Simulation summary

Compound, Space group, System, Theory, Remark, Result
(110) orthorhombic Rb₂TeSe₂ surface, Cmc2₁, slab thickness = 6.3 Å, GGA-PBEsol, -, electron affinity (EA) 2.55 eV
tetragonal Cr-Cu-Al compound CrCuAl, P4/nmm, -, PBEsol+DMFT, -, max. long-lived d moment (PM state) 0.212 μ_B; instantaneous d-shell moment (maximum over sites) 1.944 μ_B; quasiparticle mass enhancement factor m*/mb 1.223
(010) orthorhombic zirconium nickel germanide ZrNiGe surface, Pnma, slab thickness = 5.8 Å, HSE06 hybrid DFT, -, D(E) averaged from about 0.2 eV below to about 0.2 eV above EF 0.508 states/eV per atom
(001) beta-TiCu₄ surface, -, slab thickness = 19.2 Å, BEEF-vdW, doubtful: it includes the strain energy of another functional's geometry, surface energy per unit area 1.67 J m⁻²